{"formula": "LaCuP2", "sg": "Fmm2", "xc": "DFT-r2SCAN", "nearest-neighbour P–P distance [Å]": 2.23, "shortest Cu–P distance [Å]": 2.39, "shortest La–P distance [Å]": 3.02}
{"formula": "BaIr2P2", "sg": "P3221", "xc": "DFT-r2SCAN", "shortest Ir–P distance [Å]": 2.31, "shortest Ba–P distance [Å]": 3.14}
{"formula": "BaAg4In", "sg": "F-43m", "xc": "DFT-r2SCAN", "nearest-neighbour Ag–Ag distance [Å]": 2.86, "shortest Ag–In distance [Å]": 3.38, "shortest Ba–Ag distance [Å]": 3.39}
{"formula": "Ca3Ir2Zn3", "sg": "Cmcm", "xc": "DFT-r2SCAN", "shortest Ir–Zn distance [Å]": 2.46, "shortest Ca–Zn distance [Å]": 2.93, "shortest Ca–Ir distance [Å]": 3.03}
{"formula": "PuICl", "sg": "C2/m", "xc": "r2SCAN+rVV10", "shortest Pu–Cl distance [Å]": 2.82, "shortest Pu–I distance [Å]": 3.15}
{"formula": "Ag3Cd2Cl8", "sg": "C2/m", "xc": "r2SCAN+rVV10", "shortest Ag–Cl distance [Å]": 2.56, "shortest Cd–Cl distance [Å]": 2.57}
{"formula": "NiIrO4", "sg": "P2/c", "xc": "r2SCAN+U", "shortest Ir–O distance [Å]": 1.86, "shortest Ni–O distance [Å]": 2.00}
{"formula": "HoNiAl", "sg": "P-62m", "xc": "DFT-r2SCAN", "shortest Ni–Al distance [Å]": 2.50, "shortest Ho–Ni distance [Å]": 2.82}
{"formula": "Ta2FePtSn2", "sg": "I-42d", "xc": "DFT-r2SCAN", "shortest Ta–Fe distance [Å]": 2.58, "shortest Fe–Sn distance [Å]": 2.59, "shortest Pt–Sn distance [Å]": 2.69}
{"formula": "Y3Pt2CuIn3", "sg": "P-62m", "xc": "DFT-r2SCAN", "shortest Cu–In distance [Å]": 2.69, "shortest Pt–In distance [Å]": 2.92, "shortest Y–Pt distance [Å]": 2.98}
{"formula": "CaSe2", "sg": "C2/c", "xc": "r2SCAN+rVV10", "nearest-neighbour Se–Se distance [Å]": 2.44, "shortest Ca–Se distance [Å]": 3.00}
{"formula": "LaCu3Cr4O12", "sg": "Im-3", "xc": "r2SCAN+U", "shortest Cu–O distance [Å]": 1.89, "shortest Cr–O distance [Å]": 1.96, "shortest La–O distance [Å]": 2.60}
{"formula": "Ba4GeSeBr2", "sg": "P2/m", "xc": "r2SCAN+rVV10", "shortest Ba–Ge distance [Å]": 3.19, "shortest Ba–Se distance [Å]": 3.29, "shortest Ba–Br distance [Å]": 3.44}
{"formula": "FeRu4Ir7", "sg": "P-1", "xc": "DFT-r2SCAN", "nearest-neighbour Ir–Ir distance [Å]": 2.67, "shortest Ru–Ir distance [Å]": 2.67, "shortest Fe–Ir distance [Å]": 2.68}
{"formula": "Ca2Pb3(AsO4)3Cl", "sg": "P63/m", "xc": "DFT-r2SCAN", "shortest As–O distance [Å]": 1.68, "shortest Pb–O distance [Å]": 2.38, "shortest Ca–O distance [Å]": 2.42, "shortest Pb–Cl distance [Å]": 3.11}
{"formula": "Li4ZnBr6", "sg": "Cc", "xc": "r2SCAN+rVV10", "shortest Zn–Br distance [Å]": 2.35, "shortest Li–Br distance [Å]": 2.54}
{"formula": "Co6Sn4B", "sg": "P63/mmc", "xc": "DFT-r2SCAN", "shortest Co–B distance [Å]": 1.94, "shortest Co–Sn distance [Å]": 2.59}
{"formula": "Ca2NiRh4As3", "sg": "P-4m2", "xc": "DFT-r2SCAN", "shortest Rh–As distance [Å]": 2.38, "shortest Ni–Rh distance [Å]": 2.43, "shortest Ca–Rh distance [Å]": 3.15}
{"formula": "PtIn10S10", "sg": "Pbam", "xc": "r2SCAN+rVV10", "shortest In–S distance [Å]": 2.41, "shortest Pt–In distance [Å]": 2.59}
{"formula": "Y6P5", "sg": "C2/m", "xc": "DFT-r2SCAN", "shortest Y–P distance [Å]": 2.76}
{"formula": "Sr3Ge4", "sg": "Immm", "xc": "DFT-r2SCAN", "nearest-neighbour Ge–Ge distance [Å]": 2.57, "shortest Sr–Ge distance [Å]": 3.23}
{"formula": "LaIrGe2Si", "sg": "I4mm", "xc": "DFT-r2SCAN", "shortest Ir–Si distance [Å]": 2.32, "shortest Ir–Ge distance [Å]": 2.47, "shortest La–Ge distance [Å]": 3.22}
{"formula": "LaCm3O4Br4", "sg": "Amm2", "xc": "r2SCAN+rVV10", "Cm–O nearest-neighbor distance [Å]": 2.30, "shortest La–O distance [Å]": 2.36, "Cm–Br nearest-neighbor distance [Å]": 3.19}
{"formula": "Ca2Mo3O8", "sg": "P63mc", "xc": "r2SCAN+U", "shortest Mo–O distance [Å]": 1.99, "shortest Ca–O distance [Å]": 2.21}